Relaxed structures from a DFT study of the reaction SiH2Cl2* → SiHCl2* + H* on Si-terminated Mo3Si(110) precovered with 17.0 O per nm²

They can include metastable forms and reference structures, such as a clean host or a free molecule. Learned potentials proposed many of the starting structures, and made any amorphous part.

A slab (Mo48O23Si24), relaxed in rev-vdW-DF2 with the first 32 atoms held:
95
Lattice="11.9807 0 0 -3.9936 11.2955 0 0 0 25" pbc="T T F"
Si 5.99 0 6
Si 9.984 1.412 6
Si 1.997 2.824 6
Si 5.99 4.236 6
Si -1.997 5.648 6
Si 1.997 7.06 6
Si 5.99 8.472 6
Si -1.997 9.884 6
Mo 0.499 0.706 6.865
Mo 3.494 0.706 6.865
Mo -0.499 3.53 6.865
Mo 8.486 3.53 6.865
Mo 4.493 6.354 6.865
Mo 7.488 6.354 6.865
Mo 0.499 9.178 6.865
Mo 3.494 9.178 6.865
Mo 7.987 0.706 7.729
Mo 5.99 2.118 7.729
Mo 3.994 3.53 7.729
Mo 1.997 4.942 7.729
Mo 0 6.354 7.729
Mo -1.997 7.766 7.729
Mo 7.987 9.178 7.729
Mo 5.99 10.589 7.729
Mo 1.498 2.118 8.594
Mo 10.483 2.118 8.594
Mo 6.489 4.942 8.594
Mo 9.485 4.942 8.594
Mo 2.496 7.766 8.594
Mo 5.491 7.766 8.594
Mo -1.498 10.589 8.594
Mo 1.498 10.589 8.594
Si 3.955 1.405 9.437
Si 7.989 2.82 9.444
Si 0.022 4.275 9.444
Si 4.033 5.623 9.434
Si -0.06 8.445 9.375
Si 4.046 9.91 9.438
Si 8.005 11.23 9.407
Si 7.984 7.024 9.569
Mo 6.533 0.732 10.317
Mo 9.435 0.594 10.367
Mo 5.461 3.462 10.383
Mo 2.571 3.669 10.418
Mo -1.485 6.318 10.403
Mo 1.437 6.314 10.377
Mo 6.518 9.131 10.417
Mo -2.521 9.122 10.462
Mo 1.934 9.195 10.849
Mo 0.138 2.193 10.939
Mo 4.019 7.678 10.97
Mo 9.94 3.552 11.141
Mo 0.086 10.577 11.146
Mo 1.988 0.797 11.221
Mo 8.002 4.817 11.32
Mo 5.891 6.337 11.437
O 10.812 0.965 11.9
Mo -0.396 7.812 11.994
Mo 4.478 1.865 12.09
Mo 7.662 2.006 12.059
Mo 8.453 7.613 12.239
Mo 4.098 10.422 12.231
Mo 3.401 5.267 12.26
O -1.342 9.604 12.296
Mo 7.373 10.39 12.38
Mo 0.582 5.14 12.506
O 2.977 8.59 12.454
O 0.302 3.006 12.838
O 1.074 0.012 12.921
Si 1.977 3.048 12.861
O 2.704 1.62 13.113
O 9.496 2.633 13.077
O 7.357 3.744 13.083
Si 5.737 3.784 13.053
O 8.603 5.698 13.112
Si 5.839 8.708 13.135
O 0.623 11.287 13.097
O 6.612 7.258 13.202
Si 9.732 1.011 13.259
O 5.23 5.299 13.251
Si -1.751 5.82 13.263
O 0.873 7.084 13.408
O -1.771 7.47 13.508
Si 2.018 10.613 13.617
O 8.395 9.117 13.656
O 2.184 4.381 13.795
Si 2.29 7.818 13.834
Si -2.167 10.065 13.816
O 5.128 2.543 13.895
O 3.326 6.637 13.988
O 4.68 9.312 14.048
O 10.625 0.089 14.2
O -0.703 5.037 14.155
O 1.819 9.245 14.544
O -1.313 10.189 15.072
